Calculations on an ordered monolayer of the amine C4H11N (R-NH2 → RNH2*, R = butyl) on bare Al(111) (4.15 molecules per nm², 2 per cell) with rev-vdW-DF2 (remark: this kind of calculation missed its lab check) yield a molecular layer thickness, taken as the vertical distance from the uncoated surface's top atom to the layer's top atom, H not counted of 7.2 Å.
Calculations on the bound S–vacancy pair, with the vacancy on the Ta site, in Si2 Ta1 [P6_222] with r2SCAN+rVV10 on rescaled r2SCAN geometries (remark: not checked against measurements) yield a log₁₀ cv for 50% S trapping at 100 °C (cv in vacancies per host atom) of -53.4, a log₁₀ cv for 50% S trapping at 400 °C (cv in vacancies per host atom) of -29.9 and a log₁₀ cv for 50% S trapping at 800 °C (cv in vacancies per host atom) of -18.9.